{"formula": "cubic CeO2", "measured": "formation enthalpy = -3.7612 eV/atom (cerianite, 298.15 K)", "xc": "HSE06", "heat of formation [eV/atom]": -3.47}